Computed values

I-42d CuGaS2(110) on F-43m BeSe(110) was studied in HSE06 (remark: this method missed its lab check), where its conduction-band offset (CuGaS₂ minus BeSe) equals -0.78 eV.
ScNiSi on CdZnTe2(001) was studied in r2SCAN with HSE06 band edges (remark: this method failed its lab check), where its E_c − E_F at the interface equals 0.90 eV and its E_F − E_v at the interface equals 0.57 eV.
Im-3m Ta(110) deposited on F-43m SiGe(110) was studied in r2SCAN+rVV10, where its minimum distance across the interface d_min equals 2.50 angstrom and its interface dipole Δ equals 0.26 eV.
Within r2SCAN+rVV10, Pm-3m Ni₃Ge(110) deposited on Cmcm CaAg(111) is found to have a work of separation W_sep of 2.73 J/m^2, a minimum distance across the interface d_min of 2.54 angstrom and a contact potential difference Φ(Ni₃Ge) − Φ(CaAg) of 1.13 eV.
crystalline Hf₃WN₄ on top of a-Al₂O₃ was studied in r2SCAN (remark: a learned potential made the glass), where its work function of the separated electrode equals 4.350 eV and its rigid work of separation equals 1.078 J/m^2.
the Fm-3m PbS(110)/F-43m BeSe(110) heterojunction was studied in r2SCAN+rVV10 with HSE06 band edges, where its valence-band offset (PbS minus BeSe) equals 0.57 eV.
Co on CdZnTe2(110) was studied in r2SCAN with HSE06 band edges (remark: this method failed a lab check: a barrier's change between two contacts on one III–V crystal; this method failed a lab check: a barrier's change between two nitrides or other such compounds on Si or Ge), where its E_c − E_F at the interface equals 0.53 eV and its E_F − E_v at the interface equals 0.95 eV.
Pm-3m NdCd(110) on Pnma SrTa2O6(001) was studied in r2SCAN+rVV10 with HSE06 band edges (remark: this method failed a lab check: a barrier's change between two metals on one substrate; 4f levels left out), where its E_c − E_F at the interface equals 0.28 eV and its E_F − E_v at the interface equals 4.53 eV.